Computed values

mTASK predicts that B2 CoFe (+1.6% strain applied along the [001] axis) has a DOS within ~0.2 eV of E$_{F}$ of 0.172 states/eV per atom, a ⟨v$_{F}$⟩ of 10.96 10⁵ m/s, a spin polarization near the Fermi level of 27.84 % and a highest spin moment of any atom of 3.107 Bohr magnetons. As measured, unstrained CoFe (Pm-3m) has an ordered moment of 2.9 μB (for Fe, ordered alloy, neutron diffraction and magnetometer). HSE12s predicts that TiV$_{5}$ (Cmmm, no. 65) (remark: doubtful: it relaxed to a cell whose proportions differ from the given one's by over 8%) has a DOS within ~0.2 eV of E$_{F}$ of 1.224 states/eV per atom.